Compound & Space group & Theory & Result \\
\hline
monoclinic Cu2SrSiSe4 & C2 & r²SCANh & calculated minimum direct energy gap 1.91 eV; mass density 4.90 g/cm3 \\
monoclinic CuNbF8 (copper niobium fluoride) & C2/m & DFT-HSE06 & calculated minimum direct energy gap 3.87 eV; calculated Eg (with SOC) 3.84 eV \\